Computed values

crystal; system; theory; remark; result
the gas-phase ion-pair formation e⁻ + W(NtBu)(NMe2)2 → W(NtBu)(NMe2)⁺ + NMe2⁻ + e⁻; -; B2GP-PLYP-D3(BJ)//ωB97X-D3(BJ); "not checked against measurements; a ground state's spin is unsure"; thermochemical threshold at 0 K 9.76 eV
gas-phase ion-pair process e⁻ + Ru(NH₂)₂ → Ru(NH₂)⁺ + NH₂⁻ + e⁻; -; PBE0-D3(BJ)//ωB97X-D3(BJ); "not checked against measurements; a ground state's spin is unsure"; thermochemical threshold at 0 K 9.82 eV
Ni(acac)2 adsorbed on Si-terminated NiSi2(111); acac: acetylacetonate; rev-vdW-DF2; -; "shortest Ni–Si bond length between adsorbate and surface 2.32 Å; minimum Ni(ads)-Ni(surf) bond distance 2.55 Å; shortest C–Si bond length between adsorbate and surface 2.07 Å; shortest O–Si bond length between adsorbate and surface 1.77 Å; max. C-C bond length (adsorbate) 1.51 Å; d_max(Ni-O) within the adsorbate 2.19 Å"
Mg at the (10-12)[1-210] symmetric tilt grain boundary in hcp Ru; 1.46 solutes per nm² of boundary; GGA-PBEsol; the same calculation in r2SCAN missed its lab check; ΔE_seg of the lowest-energy segregation site vs. the most stable bulk Ru site (negative = favourable) -0.62 eV
Fe on W's site beside a vacancy of S in free-standing monolayer 2H-WS2; -; r²SCAN+rVV10 with spin–orbit coupling; such values missed their lab check; "(1+/0) thermodynamic transition level above the valence band edge -0.07 eV; (1+/0) thermodynamic transition level below the conduction band edge 1.78 eV; (+1/0) transition level referenced to vacuum -5.80 eV; (0/1−) thermodynamic transition level above the valence band edge 1.16 eV; (0/1−) thermodynamic transition level below the conduction band edge 0.55 eV; (0/-1) transition level referenced to vacuum -4.56 eV"
amorphous HfO2 with 6.7 OH per nm²; reaction OH* + BuCCH → C6H9* + H2O (BuCCH = 1-hexyne), 1.19 nm² cell, gas at 10 Pa; transition-state theory on ωB97M-V//r²SCAN+rVV10; "not checked against measurements; one patch of a glass that a learned potential made"; "Arrhenius activation energy for desorption of the gaseous product at 250 °C 0.82 eV; log10 of the rate coefficient for desorption of the gaseous product in s⁻¹ at 250 °C 8.7"
RhHCl₂ + H → RhCl₂ + H₂ reaction with all species adsorbed on Al/Rh-terminated RhAl(110); -; harmonic transition-state theory on rev-vdW-DF2; this method missed its lab check on barriers; "log10(k_f/s⁻¹) at 200 °C, per site at unit coverages 5.6; log10(k_f/s⁻¹) at 300 °C, per site at unit coverages 7.0; log10(k_f/s⁻¹) at 400 °C, per site at unit coverages 7.9; common logarithm of the rate constant of the back reaction in s⁻¹ per site, at 300 °C and unit coverages 8.6"
reaction [BF₃–F]⁻(aq) + H2O (B–F bond scission); 3 additional explicit water molecules, pure water, direct pathway without an adduct; PBE0-D3(BJ)/SMD//B3LYP-D4; this method missed its lab check; "free energy of activation ΔG_act (25 °C, max. rise from reactants or any prior minimum) 141.5 kJ/mol; log10 of the per-bond transition state theory rate in s⁻¹ at 25 °C in pure H2O -12.0"